Ba2In2O5 (Ima2, orthorhombic) | DFT (LDA) (remark: doubtful: it includes the strain energy of another functional's geometry) | formation enthalpy -2.32 eV/atom
CsSeO4 (I41/amd) | DFT (r2SCAN) | formation enthalpy -0.88 eV/atom
Ga2AlInAs2Bi2 (Pm, monoclinic) | PET-MAD-S 1.6 (machine-learned potential) | formation enthalpy -0.22 eV/atom
Mg3Sb2P4 (P-43m) | WC | formation enthalpy -0.06 eV/atom
Ga2TeSe (P3m1, trigonal) | DFT (r2SCAN) (remark: doubtful: it includes the strain energy of another functional's geometry) | formation enthalpy -0.54 eV/atom
Hf2Ti2N4Br3Cl (Pm) | SevenNet-0+D3(BJ) (machine-learned potential) | formation enthalpy -1.75 eV/atom
HfZrO4 (P21/m, monoclinic) | r²SCAN+rVV10 (remark: doubtful: it includes the strain energy of another functional's geometry) | formation enthalpy -3.89 eV/atom
Pt2GeSi (Pmn21, orthorhombic) | DFT (LDA) (remark: doubtful: it includes the strain energy of another functional's geometry) | formation enthalpy -0.60 eV/atom
SnSSe (C2/m, monoclinic) | PBE+D3(BJ) | formation enthalpy -0.44 eV/atom
K2O6BrCl (R3m, rhombohedral) | r²SCAN+D3(BJ)-ATM | formation enthalpy -0.79 eV/atom
Pt2Pd4GeSi2 (Amm2, orthorhombic) | DFT (PBEsol) (remark: doubtful: it includes the strain energy of another functional's geometry) | formation enthalpy -0.61 eV/atom
InGa2AlP4 (Cm, monoclinic) | DFT (LDA) (remark: doubtful: it includes the strain energy of another functional's geometry) | formation enthalpy -0.38 eV/atom